Simulation summary

When a neutral Mn vacancy in Ta2Mn3Ge (space group R-3m) (24-atom cell) is calculated with r²SCAN, the density of states within about 0.4 eV of the Fermi level is 0.777 states/eV per atom, the spin polarisation near the Fermi level is 2.97 %, the net spin moment of the cell is 17.46 μB and the largest spin moment on one atom is 2.469 μB.
When the (001) surface of tetragonal ZrTiSi (space group I4/mmm) (22.0 Å film) is calculated with LDA (remark: doubtful: it includes the strain energy of another functional's geometry), the surface energy is 2.0 J/m2.
When the (110) surface of CrB-type HfAl (9.3 Å film) is calculated with r²SCAN, the density of states within about 0.2 eV of the Fermi level is 0.829 states/eV per atom.
When a neutral gallium vacancy (next to 1 In and 3 Se) in trigonal InGa2TeSe2 (space group P3m1) (48-atom cell) is calculated with DSH (remark: doubtful), the theoretical widest gap near the Fermi level is 0.684 eV and the net spin moment of the cell is 1 μB.
We ran r2SCAN+SOC on the (010) surface of monoclinic Ta2W4Mo (space group Cm) (11.2 Å film) and found that its work function is 4.8 eV.
We ran MGGAC on tetragonal LaUAs2 (space group P4/mmm) and found that its net moment is 0.7 μB/atom.
When a neutral magnesium vacancy in orthorhombic Mg2PtPd (space group Cmmm) (32-atom cell) is calculated with r²SCAN, the mean outward shift of the defect site's first shell of neighbours is -0.041 Å and the largest shift of a host atom is 0.101 Å.
We ran rVV10 on Pd2S3 (space group Pmmn) and found that its density of states within about 0.4 eV of the Fermi level is 0.196 states/eV per atom.